First-principles data

With DFT-HSE06, we obtain for Cu at an interstitial site in alpha-SnO (No. 129) a nearest-neighbour Cu–Sn distance, charge state +1 of 2.46 Å.